Computed values

formula  symmetry  case  theory  remark  result  experiment
F₅Li₂Mn  #2  Cl substituting for F (next to 2 Li and 2 Mn), 1 in every 20 substituted  r²SCAN+rVV10  -  calculated widest gap near the Fermi level 1.579 eV; calculated gap between filled and empty levels 1.579 eV  -
CoRh2Se3S  R-3m  -  DFT-r2SCAN  -  density 7.127 g/cm³; mean distance to the nearest neighbour 2.266 Å; lattice constant a 7.079 Å; lattice constant c 17.19 Å; mean distance from S to its 4 nearest neighbours 2.340 Å; mean distance from Se to its 4 nearest neighbours 2.425 Å  -
AlNbZn₂  #123  neutral Al-on-Zn antisite, calculated in a cell of 32 atoms  DFT-PBEsol  -  density of states within about 0.4 eV of the Fermi level 0.243 states/eV per atom  -
NiPtTa₄  #124  (1 0 1) slab, 5.9 Å slab  r²SCAN+rVV10  -  density of states within about 0.2 eV of the Fermi level 1.028 states/eV per atom  -
MgSn4ZnO6  Cm  -  SevenNet-l3i5+D3(BJ) (machine-learned potential)  without LO-TO splitting  top optical phonon 539 cm⁻¹  -
CuGe₂Sc₂  #12  (0 1 0) slab, 4.0 Å slab  rev-vdW-DF2  doubtful: it includes the strain energy of another functional's geometry  surface energy 1.61 J/m²  -
Nb2Mo3Se10  Cm  -  rVV10  -  energy of formation -0.68 eV per atom  -
Fe₉SSe₇  #216  -  SevenNet-l3i5 (machine-learned potential)  -  bulk modulus 67 GPa  -
Co₂Sn₃  #194  (0001) slab, 12.6 Å slab  HISS  -  calculated band gap 0.00 eV  -
C₃NTi₂V₂  #166  Sn substituting for vanadium, 1 in every 8 substituted  DFT-r2SCAN  -  lattice constant a 3.011 Å; lattice constant c 29.36 Å; mean distance from the doped site to its 6 nearest neighbours 2.195 Å; change in volume per atom 2.912 %  -
Ca₂SnO₄ (calcium orthostannate)  #55  Pt substituting for Sn, 1 in every 4 substituted  HISS  -  calculated widest gap near the Fermi level 4.639 eV; calculated gap between filled and empty levels 4.639 eV  undoped Ca2SnO4 (Pbam): band gap 5.05 eV
SZn₂Zr₄  #12  (1 0 0) slab, 8.9 Å slab  vdW-DF3-opt2  -  work function 3.89 eV  -